Calculated properties

Formula & Case & Functional & Remark & Outward kinetic energy left to the H2O once it has escaped (estimated after a recoil of 1.915 eV) [eV] \\
\hline
hydroxylated monoclinic HfO2(001), with 7.6 bridging OH per nm², then modified (added HCl: 5.7 per nm²) & recoil ejection of H2O from the surface, kick along the outward normal to the group H2O as a whole, which has 1 O-Hf bond to the surface and whose O lies 1.14 Å below the highest atom, 1.06 nm² cell at 0 K & r2SCAN molecular dynamics & not checked against measurements; may be off, as the trajectory didn't conserve energy well & 0.01 \\